| compound | system | theory | remark | angle between ⟨111⟩ and the displacement of the defect Be atom [degrees] |
|---|---|---|---|---|
| zinc-blende indium phosphide | phosphorus–beryllium defect pair (P_In–Be_In), charge 0, Cs symmetry, local vibrational mode: the 3rd highest of 13 found about its light atoms | r2SCAN meta-GGA | further local modes may be missing | 17 |